DFT results

## hydroxylated α-Al2O3(0001), with 15.3 bridging OH per nm², Al atom (in C3H8AlO2; bonded to 2 O, and to 3 O of the surface) of the adsorbed product of the step O-AlMe(OiPr)* + H2O → O-Al(OH)(OiPr)* + CH4 (earlier: AlMe2(OiPr) monomer binds at O-H and loses Me as CH4), coverage 0.73 per nm²
HSE06 ΔSCF on r2SCAN+rVV10 geometries results
remark: its lab check passed, but had no case like this; the product may have lower forms
Al 2p3/2 core-level shift with respect to the substrate line: 0.26 eV